Computed values

| Compound | Symmetry | Theory | Phonon-limited resistivity at 300 K along the best direction [μΩ cm] | Ratio of the highest to the lowest resistivity by direction | Phonon-limited resistivity at 77 K by Ziman's formula [μΩ cm] | Rise of the phonon-limited resistivity with temperature at 300 K [% per K] | Drude lifetime of the electrons at 300 K [fs] | Plasma energy in PBEsol [eV] |
|---|---|---|---|---|---|---|---|---|
| Ga1 Ni1 | P6/mmm, hexagonal | DFT-PBEsol | 2.87 | 8.36 | 0.99 | 0.37 | 23.1 | 5.52 |